DFT results

crystal	symmetry	theory	remark	result
Mn3SiBi2	P-1	r²SCAN+rVV10	-	net moment 0.23 μB per atom
CaSb4Te4	P-3m1	r²SCAN+rVV10	-	shear modulus 22 GPa; Young's modulus 55 GPa
Zn2Ti2O5	P2/m	r²SCAN+U	the magnetic order is undecided	largest atomic moment 0.65 μB; magnetisation 0.14 T; size of the spin polarisation at Fermi level 69 %
YMn2AlGe	I4mm	DFT (r2SCAN)	-	net moment 0.00 μB per atom
N8 Nb4 Zr3	Cm, #8	DFT (r2SCAN)	-	energy above competing phases 32 meV/atom
perovskite LuNiO3	Pnma, #62	DFT (r2SCAN)	-	energy of formation -2.50 eV per atom
Au3 Ni2 Y1	C222_1, #20	DFT (r2SCAN)	-	energy above competing phases 21 meV/atom; states at Fermi level 0.29 per eV per atom
B4 Co3 Sc4	P6/mmm, #191	DFT (r2SCAN)	-	density 4.81 g/cm³; energy above competing phases 109 meV/atom; cohesive energy 5.52 eV/atom; states at Fermi level 0.43 per eV per atom